Crystal, Space group, Theory, avg. distance from B to its 4 NNs [angstrom], avg. distance from In to its 4 NNs [angstrom]
In3GaBAs5, "Cm, #8", r²SCAN, 2.205, 2.623